Simulation summary

We ran r2SCAN0 on Re substituting for Si in tetragonal SiS2 (I-42d) (1 in 8) (remark: doubtful) and found that its theoretical widest gap near the Fermi level is 2.661 eV. When a neutral Cu vacancy in PdCuGaO4 (Imma) (28-atom cell) is calculated with DFT-HSE06 (remark: doubtful), the theoretical widest gap near the Fermi level is 0.358 eV. When arsenic substituting for tellurium (As_Te) (site 1 of 3) in Cd5 Mg1 Te6 (P-4m2, No. 115) (1/12 substitution) is calculated with DD-r2SCANH, the theoretical widest gap near the Fermi level is 1.573 eV and the theoretical gap between filled and empty levels is 0.000 eV. We ran BLYP+U on tellurium substituting for selenium (Te_Se) (site 2 of 2) in ordered ZnS0.25Se0.75 (P-4m2, No. 115) (1/12 substitution) and found that its theoretical widest gap near the Fermi level is 0.981 eV and its theoretical gap between filled and empty levels is 0.981 eV. We ran revTPSS on Al5N3O3 (Pmm2) and found that its theoretical widest gap near the Fermi level is 3.483 eV and its theoretical gap between filled and empty levels is 3.483 eV. We ran DFT-HSE06 on Ba3WO6 (tribarium tungstate) (P21/c, No. 14) and found that its theoretical widest gap near the Fermi level is 4.299 eV and its theoretical gap between filled and empty levels is 4.299 eV. We ran MS-PBEl on Ir incorporated on the Bi sublattice in rhombohedral BiAlO3 (12.5% Ir-doped) and found that its theoretical widest gap near the Fermi level is 2.090 eV and its theoretical gap between filled and empty levels is 2.090 eV. When germanium substituting for arsenic (Ge_As) in ordered Al0.25In0.75As (P-43m, No. 215) (1/16 substitution) is calculated with SCAN, the theoretical widest gap near the Fermi level is 0.404 eV and the theoretical gap between filled and empty levels is 0.000 eV.